Computed values

1. Ba-Bi compound BaBi (No. 189): GGA-PBEsol cell volume per atom 44 Å³/atom
2. sodium gallium arsenide NaGaAs (No. 12), -3% biaxial strain in the (001) plane: PET-OMat-S (machine-learned potential) cell volume per atom 23 Å³/atom
3. Mg-Ni-Pd-Al compound Mg$_{2}$NiPd$_{3}$Al$_{2}$ (No. 107): r²SCAN cell volume per atom 14 Å³/atom
4. RbScSe2 (R-3m): GGA-PBEsol cell volume per atom 27 Å³/atom
5. Mo-W-Ir-Ni compound MoW$_{3}$Ir$_{2}$Ni$_{2}$ (No. 42): MACE-MPA-0 (machine-learned potential) cell volume per atom 14 Å³/atom
6. TaReS3Se (P3m1): r²SCAN+D3(BJ) cell volume per atom 19 Å³/atom
7. KRbGeAs$_{2}$ (No. 46): GGA-PBEsol cell volume per atom 32 Å³/atom
8. Ge2Si (P-3m1): r²SCAN cell volume per atom 22 Å³/atom
9. Hf-Zr-Rh-Cu compound Hf$_{5}$ZrRh$_{4}$Cu$_{2}$ (No. 139): r²SCAN cell volume per atom 17 Å³/atom
10. Hf2PdGa (Fm-3m): GGA-PBEsol cell volume per atom 18 Å³/atom
11. MgZr3N (Pmmm), at 4 GPa: HSE cell volume per atom 18 Å³/atom
12. SnGe$_{4}$Si (No. 8): r²SCAN cell volume per atom 24 Å³/atom